Simulation summary

| crystal | case | method | remark | vacuum-level shift upon adsorption (vs. the adsorbate-free surface) [eV] |
|---|---|---|---|---|
| α-cristobalite SiO2(101) with 4.9 single silanols per nm² | adsorbed product of the step O-SiHMe(OEt)* + O3 → O-SiMe(OEt)(OOOH)* (earlier: SiHMe(OEt)2 binds at O-H and loses OEt as EtOH), coverage 0.61 per nm² | r²SCAN on r²SCAN+rVV10 geometries | the product may have lower forms | -0.43 |